Calculated properties

| formula | symmetry | system | method | remark | result |
|---|---|---|---|---|---|
| orthorhombic VPd5 | No. 65 | (100) slab, 5.8 Å film | optPBE-vdW | - | density of states within about 0.2 eV of the Fermi level 1.132 states/eV per atom; largest spin moment on one atom 1.522 μB |
| Li3In2 | R-3m | (10-11) surface, 3.9 Å film | AM05 | - | density of states within about 0.2 eV of the Fermi level 0.641 states/eV per atom |
| monoclinic LaPtGe3 | No. 10 | - | HISS | doubtful | density of states within about 0.2 eV of the Fermi level 0.244 states/eV per atom |
| rhombohedral CoAg3Al3 | No. 160 | (11-20) slab, 5.7 Å film | GGA-PBEsol | doubtful: the cells may differ in a second way, such as a distortion that only some of them made, so their differences needn't come from the stated change | density of states within about 0.2 eV of the Fermi level 0.479 states/eV per atom; spin polarisation near the Fermi level -17.62 % |
| Mg4RhAu2Ag | R-3m | (11-20) surface, 4.5 Å film | HSE | doubtful | density of states within about 0.2 eV of the Fermi level 0.395 states/eV per atom |
| Cu3Si | P63/mmc | (0001) surface, 10.2 Å film | PBEsol+D3(BJ)-ATM | - | density of states within about 0.2 eV of the Fermi level 0.362 states/eV per atom |
| rhombohedral Fe4Ni | No. 166 | (10-11) slab, 4.2 Å film | DFT-LDA | - | density of states within about 0.2 eV of the Fermi level 1.206 states/eV per atom; spin polarisation near the Fermi level -72.36 %; largest spin moment on one atom 2.936 μB |
| hexagonal Ca3PtAl3Sn2 | No. 189 | - | GGA-PBEsol | - | density of states within about 0.2 eV of the Fermi level 0.366 states/eV per atom; shear modulus (Hill average) 42.51 GPa; Young's modulus (Hill average) 105.0 GPa; elastic constant C11 105.0 GPa; elastic constant C12 37.86 GPa; elastic constant C13 48.18 GPa |
| Mn2Fe | C2/m | (100) surface, 17.3 Å film | r²SCAN | - | density of states within about 0.2 eV of the Fermi level 1.133 states/eV per atom |
| hexagonal Nb4B2SnGe | No. 187 | (11-20) slab, 6.5 Å film | HSE | - | density of states within about 0.2 eV of the Fermi level 0.388 states/eV per atom |
| Ca2Mg4Zn | - | thin (0001)-oriented layer, about 15 Å thick (on the ordered crystal's own axes), with Cd for the outermost Mg | GGA-PBEsol | - | density of states within about 0.2 eV of the Fermi level 0.662 states/eV per atom |
| BaSrCu2Si2 | P-3m1 | (11-20) surface, 4.1 Å film | HSE | - | density of states within about 0.2 eV of the Fermi level 0.538 states/eV per atom |
| hexagonal CaY3 | No. 194 | (0001) slab, 11.4 Å film | DFT-LDA | - | density of states within about 0.2 eV of the Fermi level 2.515 states/eV per atom |
| RuIr4Co3 | P4/mmm | (110) surface, 9.3 Å film | r2SCAN+rVV10 | doubtful | density of states within about 0.2 eV of the Fermi level 0.970 states/eV per atom; spin polarisation near the Fermi level -23.74 %; largest spin moment on one atom 2.204 μB |
| Ru2Rh2NiAl5 | - | thin (110)-oriented layer, about 8 Å thick, with Cu for the outermost Ru | GGA-PBEsol | - | density of states within about 0.2 eV of the Fermi level 0.409 states/eV per atom |
| monoclinic AuCuNi3Sn2 | No. 8 | (010) slab, 3.9 Å film | GGA-PBEsol | - | density of states within about 0.2 eV of the Fermi level 0.948 states/eV per atom |
| tetragonal LaSc2In3 | No. 123 | - | GGA-PBEsol | - | density of states within about 0.2 eV of the Fermi level 0.639 states/eV per atom; shear modulus (Hill average) 27.26 GPa; Young's modulus (Hill average) 71.76 GPa; elastic constant C11 72.59 GPa; elastic constant C12 60.45 GPa; elastic constant C13 57.77 GPa |
| Ti8Zn | I4/mmm | (001) surface, 7.8 Å film | WC | - | density of states within about 0.2 eV of the Fermi level 1.345 states/eV per atom |
| RuCuZn2 | Fm-3m | - | rev-vdW-DF2 | - | density of states within about 0.2 eV of the Fermi level 0.299 states/eV per atom; mean Fermi velocity 6.253 10⁵ m/s |
| monoclinic CuIn3 | No. 11 | (010) slab, 7.9 Å film | BEEF-vdW | doubtful | density of states within about 0.2 eV of the Fermi level 0.458 states/eV per atom |
| tetragonal RuRhCo | No. 107 | (100) slab, 9.2 Å film | BEEF-vdW | - | density of states within about 0.2 eV of the Fermi level 1.421 states/eV per atom; spin polarisation near the Fermi level -7.06 %; largest spin moment on one atom 1.727 μB |
| tetragonal V3Cr2Ru | No. 123 | (101) slab, 5.5 Å film | r2SCAN+rVV10 | - | density of states within about 0.2 eV of the Fermi level 0.936 states/eV per atom |
| cubic AuSb | No. 225 | (110) slab, 6.0 Å film | r²SCAN | - | density of states within about 0.2 eV of the Fermi level 0.522 states/eV per atom |
| Hf3Si2 | - | (101) film, about 8 Å thick, with Ta for the outermost Hf | vdW-DF3-opt2 | - | density of states within about 0.2 eV of the Fermi level 0.729 states/eV per atom |
| trigonal La2PdAl6 | No. 164 | - | r2SCAN+SOC | - | density of states within about 0.2 eV of the Fermi level 0.556 states/eV per atom |
| Ru4Ir4Co | - | thin (100)-oriented layer, about 8 Å thick (on the ordered crystal's own axes), with Pt for the outermost Ir | MS-B86bl | - | density of states within about 0.2 eV of the Fermi level 0.974 states/eV per atom; spin polarisation near the Fermi level -7.35 %; largest spin moment on one atom 1.804 μB |
| rhombohedral LaPdCuGa | No. 160 | (11-20) slab, 4.3 Å film | HSE12s | - | density of states within about 0.2 eV of the Fermi level 0.719 states/eV per atom |
| monoclinic Ti2CuAl | No. 11 | (001) slab, 15.0 Å film | GGA-PBEsol | - | density of states within about 0.2 eV of the Fermi level 1.216 states/eV per atom |
| tetragonal cesium superoxide | No. 139 | - | r2SCAN+D3(BJ) | - | density of states within about 0.2 eV of the Fermi level 2.310 states/eV per atom; mean Fermi velocity 0.928 10⁵ m/s |
| triclinic Ti2Ta4Nb | No. 2 | (010) slab, 6.1 Å film | GGA-PBEsol | - | density of states within about 0.2 eV of the Fermi level 1.421 states/eV per atom |
| LaIrAl2 | R3m | (11-20) surface, 10.9 Å film | r²SCAN | - | density of states within about 0.2 eV of the Fermi level 0.520 states/eV per atom |
| BaAuNiSn2 | P4/nmm | (100) surface, 9.4 Å film | r2SCAN+rVV10 | doubtful | density of states within about 0.2 eV of the Fermi level 0.703 states/eV per atom |